Calculations on missing O atom near the interface of amorphous ZrO2 with amorphous Al2O3 (0.0 Å into the amorphous Al2O3 from interface 1, at a site bonded to 2 Al + 1 Zr) with TASK (remark: one site in one model; shallow levels aren't counted; a lower structure may be missing) yield a lowest-formation-energy charge state with the Fermi level at the valence band edge of amorphous ZrO2 of 2 e and an equilibrium defect charge in the n-type limit, EF = EC of amorphous ZrO2 of 0.00 e.